CaZn7O8 (No. 156) / DFT-r2SCAN / volume: 12.4 Å³/atom
mercuric iodate (No. 14) / r2SCAN+rVV10 (remark: without LO-TO splitting) / highest zone-center phonon: 786 cm-1
Cd2Ta(BO3)3 (No. 15) / r2SCAN+rVV10 / magnetic moment: 0.00 μB/atom
LiAl2 (I41/amd) / DFT-r2SCAN / magnetic moment: 0.00 μB/atom